First-principles data

ZnBi$_2$O$_5$ (space group Pbca) / GLLB-SC / calculated E$_g$ (GLLB-SC): 1.20 eV
Ga$_8$SbAs$_7$ (space group F$\bar{4}$3m) / GLLB-SC / calculated E$_g$ (GLLB-SC): 0.47 eV